BiSb3Se2Te4 in Pm / PBEsol+D3(BJ) / calculated band gap: 0.16 eV
α-CsPbI<sub>3</sub>, pressure: 4 GPa / HSE06@PBE / calculated band gap: 1.08 eV
Sc<sub>4</sub>InGaN<sub>6</sub> in Pm / revPBE / calculated band gap: 1.10 eV
ordered Ba<sub>0.75</sub>Sr<sub>0.25</sub>Si<sub>2</sub> in Cmmm, under biaxial strain of +1.6% in the (001) plane / optB86b-vdW / calculated band gap: 0.00 eV
GaBNAs in Pmn2<sub>1</sub>, at the lattice parameters of GaBNP / DFT-HSE06 / calculated band gap: 1.17 eV
Y<sub>2</sub>HfTiO<sub>7</sub> in C2/m, C2/m ordered phase, 0% dissimilar pairs / HSEsol / calculated band gap: 5.35 eV
double perovskite Cs<sub>2</sub>InSbBr<sub>6</sub>, under biaxial strain of -1% in the (111) plane / DFT-PBEsol / calculated band gap: 0.00 eV
2H-Si<sub>0.5</sub>Ge<sub>0.5</sub>, under biaxial strain of +4.5% in the (0001) plane / PBE0 / calculated band gap: 0.96 eV [measured: Si0.5Ge0.5 (alloy, amorphous): optical gap 1.45 eV (film, hydrogenated a-Si,Ge:H, about 50 at.% Ge, glow discharge, Tauc plot)]